At the r2SCAN+SOC level, a (101̄0)-oriented surface of PtB (P3̄m1) (film 13.3 angstroms in thickness) shows a density of states within about 0.2 eV of the Fermi level of 0.206 states/eV per atom.
At the PBEsol level, a (110)-oriented surface of AuRu₂Sc₃ (P4/mmm) (film 9.2 angstroms in thickness) shows a density of states within about 0.2 eV of the Fermi level of 0.683 states/eV per atom.
At the r2SCAN level, a (101)-oriented surface of ordered Mg₀.₈Zn₀.₂In (P4/mmm) (film 12.6 angstroms in thickness) (remark: doubtful) shows a density of states within about 0.2 eV of the Fermi level of 0.375 states/eV per atom.
According to LDA, a (100)-oriented surface of VMoTiO₆ (P4₂nm) (film 4.7 angstroms in thickness) has a density of states within about 0.2 eV of the Fermi level of 0.614 states/eV per atom.
According to PBEsol, a (101̄0)-oriented surface of AuYbSb (P6₃mc) (film 12.1 angstroms in thickness) (remark: doubtful: the average over energy may be far from the value at the Fermi level itself, and can even change the other way) has a density of states within about 0.2 eV of the Fermi level of 3.221 states/eV per atom.
According to r2SCAN+D3(BJ)+SOC, a 2D sheet of SnHf₃Se₆Te₂ (Cm) (1-layer) has a density of states within about 0.2 eV of the Fermi level of 0.141 states/eV per atom.
According to PBEsol, a (110)-oriented surface of Ni₃Fe₂Mn₅ (Cmmm) (film 4.6 angstroms in thickness) (remark: doubtful) has a density of states within about 0.2 eV of the Fermi level of 0.923 states/eV per atom, a spin polarisation near the Fermi level of 6.25 % and a largest spin moment on one atom of 3.618 μB.
At the r2SCAN+D4 level, a (112̄0)-oriented surface of In₅N₃As₂ (R3̄m) (film 6.9 angstroms in thickness) shows a density of states within about 0.2 eV of the Fermi level of 0.235 states/eV per atom.
At the HISS level, the (100) surface of VRh (Cmmm) (17.3 Å film) shows a density of states within about 0.2 eV of the Fermi level of 0.389 states/eV per atom.
According to PBEsol, a (110)-cut slab of InCu₂Mg (approximately 11 Å thick, with Au on the outermost Cu sites) has a density of states within about 0.2 eV of the Fermi level of 0.303 states/eV per atom.
At the PBEsol level, a (100)-oriented surface of Nb₄N₅ (I4/m) (film 10.2 angstroms in thickness) shows a density of states within about 0.2 eV of the Fermi level of 0.329 states/eV per atom.
At the HSE06 level, a (100)-oriented surface of NiPt₃ (I4/mmm) (film 7.7 angstroms in thickness) (remark: doubtful: the cells may be in different spin or electronic states, so their differences needn't come from the stated change) shows a density of states within about 0.2 eV of the Fermi level of 0.448 states/eV per atom, a spin polarisation near the Fermi level of -31.20 % and a largest spin moment on one atom of 1.474 μB.
According to HSE03, Al₃Cu₂Ni (P4/mmm) has a density of states within about 0.2 eV of the Fermi level of 0.162 states/eV per atom.
At the vdW-DF3-opt2 level, a (110)-oriented surface of CuPt₅ (P4/mmm) (film 7.8 angstroms in thickness) (remark: doubtful) shows a density of states within about 0.2 eV of the Fermi level of 1.453 states/eV per atom.
At the PBEsol level, a (001)-oriented surface of Pd₄BaGe₄ (I4/m) (film 7.2 angstroms in thickness) shows a density of states within about 0.2 eV of the Fermi level of 0.522 states/eV per atom.
According to r2SCAN+rVV10, a (110)-oriented surface of Mn₅VNb₄ (P4/mmm) (film 8.5 angstroms in thickness) (remark: doubtful) has a density of states within about 0.2 eV of the Fermi level of 0.683 states/eV per atom, a spin polarisation near the Fermi level of -5.62 % and a largest spin moment on one atom of 3.162 μB.